Computed values

According to r2SCAN, a (100) film of KMgBi (about 7 Å thick (on the ordered crystal's own axes), with Tl for the outermost K) has an ionization energy of 4.56 eV.
At the r2SCAN level, a neutral Au antisite on the La site (site 2 of 2) in orthorhombic LiLa4AuO8 [Cmmm] (28-atom cell, from the pure elements) (remark: doubtful: it includes the strain energy of another functional's geometry) shows a formation energy of 9.09 eV.
According to LDA, the tetragonal MnNiZn2(110) surface [P4/mmm] (3.7 Å film) has a work function of 4.70 eV.
At the PBEsol level, tetragonal ordered Hf0.2Zr0.8N [I4/m] shows a density of states within about 0.2 eV of the Fermi level of 0.317 states/eV per atom.
According to PBEsol, the (110) surface of Pb3S2Se [I4/mmm] (9.0 Å film) has an ionization energy of 4.40 eV.
According to HSE06@PBE, the (100) facet of cassiterite (SnO2) (9.6 Å film) has a calculated smallest direct gap of 2.981 eV. Experiment gives bulk SnO2 (P42/mnm) a band gap of 3.6 eV (bulk).
According to MACE-MPA-0 (machine-learned potential), tetragonal Pd16SbPI2 [I-4] has a formation energy of -0.13 eV per atom.
At the RPBE level, the (11-20) surface of wurtzite GaAs [P63mc] (10.2 Å film) shows a calculated band gap of 1.40 eV. Measurements on GaAs (phase not stated) find a band gap of 1.42 eV (approximate, undoped).
At the r2SCAN level, Ga-site Pb in cubic FeGa [Pm-3m] (1 in 16) shows a density of states within about 0.4 eV of the Fermi level of 0.766 states/eV per atom, a spin polarisation near the Fermi level of -68.64 % and a largest spin moment on one atom of 2.557 μB.
According to r2SCAN+rVV10, the monoclinic Ge2Sb2Te5(010) surface [Cm] (12.2 Å film) (remark: doubtful: it includes the strain energy of another functional's geometry) has a surface energy of 0.27 J/m².
According to PBE, Zr substituting for Ta in TaNbN2 [Imm2] (1 in 9) has a lattice constant a of 2.916 Å, a lattice constant b of 2.918 Å, a lattice constant c of 10.35 Å, a mean distance from the doped site to its 6 nearest neighbours of 2.280 Å and a change in volume per atom of 0.631 %.
According to r2SCAN, CSi2 [Fddd] has a calculated band gap of 0.00 eV.